{"formula": "water-solvated [Ru(C2H4NO2)(OH)(H2O)3] complex", "case": "octahedral, singlet, ligand bound by 1 amine N and 1 carboxyl O; ligand, in any protonation state: glycinate", "xc": "B3LYP-D4/C-PCM with no outer waters", "bond length d(Ru–N) to the amine donor [Å]": 2.090, "Ru–O(carboxyl) bond length [Å]": 2.091, "ruthenium–hydroxide bond length [Å]": 2.080, "minimum Ru–O(H2O) bond distance [Å]": 2.180, "d_max(Ru–OH2) [Å]": 2.216}